HSE06 predicts that Cd6S5Se [#157] has a formation energy of -0.8 eV per atom.
r2SCAN predicts that CdSiBi2 [#122] (-1% axial strain in the [100] direction) has an elastic strain energy of 0.360 meV/atom and a σ_uniaxial (tensile > 0) of -0.339 GPa.
PBEsol gives Zn3CdBe2Te6 [#156] a c13 of 30.01 GPa, a c33 of 103.1 GPa, a c44 of 21.61 GPa, a Voigt-Reuss-Hill Poisson ratio ν_VRH of 0.291, a longitudinal sound speed in the polycrystalline material of 3.861 km s⁻¹ and a vt (polycrystal) of 2.096 km s⁻¹.
BEEF-vdW predicts that AlPtRuMo5 [#25] has a volume per atom of 15 Å3/atom.